Calculations on RbLiSe2O7 (P-1) with DFT-r2SCAN yield a density of 3.57 g/cm³, an energy above competing phases of 0 meV/atom and a cohesive energy of 3.68 eV/atom. Calculations on orthorhombic La4Ni3Au (Pmm2, #25) with DFT-r2SCAN yield a volume of 24 Å³ per atom. With r²SCAN+rVV10, we obtain for TaW8 (I4/mmm) a formation energy of -0.1 eV per atom. With DFT-r2SCAN, we obtain for orthorhombic Hf3Al (Cmcm, #63) a bulk modulus of 116 GPa. With r²SCAN+rVV10, we obtain for cubic Zn8Se7S (F-43m, #216) a shear modulus of 30 GPa and a Young's modulus of 79 GPa. With r²SCAN+rVV10, we obtain for hexagonal Sc3Ir2In3 (P-62m, #189) an elongation of the equilibrium shape of 1, a flatness of the equilibrium shape of 1.04, a share of the equilibrium shape on its main form of face of 48 %, a mean surface energy of the equilibrium shape of 1.522 J/m², a formation energy of a 5 nm particle of -0.518 eV per atom and a sphericity of the equilibrium shape of 0.96. With r²SCAN+rVV10, we obtain for tetragonal Ag2InGaTe4 (I-4, #82) a density of 5.95 g/cm³, an energy above competing phases of 2 meV/atom and a cohesive energy of 3.07 eV/atom. Calculations on monoclinic Cu2CdSiTe3S (010) (Cm, #8) with DFT-r2SCAN (remark: on (010), next to Cd, Cu and Te) yield an energy of H2's fragments side by side in r2SCAN of 0.41 eV. Calculations on monoclinic Ag2CdSnTe2Se2 (C2, #5) with DFT-HSE06 yield a calculated least direct gap of 0.67 eV. Calculations on triclinic Bi3MnNb12O36 (P1, #1) (element: Mn) with DFT-r2SCAN yield a field gradient Vzz at Mn of 5.15 10²¹ V/m², an asymmetry η of the gradient at Mn of 0.67, a quadrupole coupling of ⁵⁵Mn of 41.09 MHz and a frequency of ⁵⁵Mn's highest NQR line of 11.49 MHz. With DFT-r2SCAN, we obtain for monoclinic Zn6Ti36CN23 (Cm, #8) (nonmagnetic calculation) a density of 5.47 g/cm³, a cohesive energy of 5.98 eV/atom and a states at Fermi level of 0.448 per eV per atom. Calculations on orthorhombic HfSnO4 (Cmmm, #65) with DFT-r2SCAN yield a bulk modulus of 216 GPa.